With GGA-PBEsol, we obtain for Sc2AlGaN4 (C2/m) (+2.4% biaxial strain in the (001) plane) an εs of 51.0.
With WC, we obtain for CsCl-type InRh (Pm-3m) (+0.8% biaxial strain parallel to (110)) an average DOS within approximately ±0.2 eV of the Fermi level of 0.621 states/eV per atom and an avg. Fermi velocity vF of 3.965 10⁵ m/s.
With MACE-MPA-0 (machine-learned potential), we obtain for AuGeSc (P63mc) (-1% [11-20] uniaxial strain) a strain-induced change in total energy of 0.561 meV atom⁻¹ and a uniaxial stress (+ tensile, − compressive) of -0.948 GPa.
With WC, we obtain for Ga3Ge3LuO14Si (C2/m) (remark: doubtful: it includes the strain energy of another functional's geometry) a mixing enthalpy with respect to R-3m Lu4SiGe3O14 and R-3m Ga4SiGe3O14 of 0.972 meV atom⁻¹.